First-principles data

compound; symmetry; functional; magnetic moment [Bohr magnetons per atom]
SrSn2O3; Ibca, no. 73; DFT-HSE06; 0.00
CrTa12O33; C2; DFT-r2SCAN; 0.00